First-principles data

r²SCAN with half a core hole run on low-density a-InGaZnO4 (ρ = 5.24 g/cm³), O atom (neighbours Ga at 1.88 Å (which has 4 O), In at 1.99 Å (4 O), Zn at 2.01 Å (4 O)), sample 3, generated by quenching, no defect introduced, smeared by 1 eV, energy axis anchored to the peak position measured for ZnO (remark: such values missed their lab check; a learned potential made the glass) finished: O K-edge absorption onset at a cross section of 0.25 Mb = 530.83 eV, center of mass of the O K-edge XAS spectrum between 528 and 548 eV = 538.91 eV, photon energy of the 1st of 2 absorption maxima at the oxygen K edge = 535.7 eV, energy of the 2nd of 2 peaks in the O K-edge XANES = 542.9 eV